Computed values

WOs₃P₆Sb₂ (Cm) by r²SCAN -> average of the 7 shortest interatomic distances from the Os site 2.557 angstrom